Computed values

Calculations on Sn5Se6 [#12] with the bands' velocities (r²SCAN, with PBEsol's spin-orbit correction) yield a Drude plasma frequency calculated with r2SCAN of 2.66 eV.

Calculations on HgGaAlSe4 [#82] with phonons at Γ and the response to a field (r²SCAN+rVV10) yield a low-frequency dielectric constant used as input to AMSET of 11.6 and an effective polar optical phonon energy ħω_po of 19 meV.

With r²SCAN, we obtain for chalcopyrite MgSnAs2 a calculated density of 4.40 g/cm^3, a decomposition energy (negative if stable) of -41 meV atom⁻¹ and an atomization energy per atom of 3.08 eV atom⁻¹.

Calculations on PrNdSb4 [#12] with rev-vdW-DF2 (remark: 4f moments left out) yield a net magnetic moment μ of 0.00 μ_B/atom.

Calculations on YOsSi [#62] with Eliashberg theory (on r²SCAN's linear response, with PBEsol's spin-orbit correction) yield a clean-limit coherence length (r2SCAN, with any SOC correction) of 26 nm, a λ⟨ω²⟩ (r2SCAN, with any SOC correction) of 348 meV² and a r2SCAN logarithmically averaged phonon energy ħω_log, with the spin-orbit coupling correction if any of 16.0 meV.

With r²SCAN+rVV10, we obtain for a (110)-oriented Ag2SO3 surface [#14] (remark: perhaps lowered by a distortion) an E_surf of 0.53 J/m^2.

With HSE, we obtain for zavaritskite (BiOF) a theoretical E_g (direct) of 4.55 eV. In the lab, BiOF (P4/nmm) shows a band gap of 3.4 eV.

Calculations on Sc4TiN5 [#139] with r²SCAN yield a net magnetic moment μ of 0.00 μ_B/atom.

Calculations on hexagonal BaTiO3 with DD-RSH-CAM with spin-orbit coupling yield a theoretical band gap E_g of 4.28 eV. As measured, BaTiO3 (P4mm) has a band gap of 3.3 eV.

Calculations on monoclinic BaBiO3 [C2/m] with r²SCAN yield a net magnetic moment μ of 0.00 μ_B/atom.

With r²SCAN+U, we obtain for Mg6FeO8 [#225] a highest magnetic moment on any atom of 1.89 μB, a net magnetization of 0.00 T and an energetic preference for ferromagnetism over the lowest-lying alternative ordering of -1 meV per magnetic atom.

Calculations on a (10-10)-oriented langasite-type Ca3Al3TaSi2O14 surface with r²SCAN yield an E_surf of 1.13 J/m^2.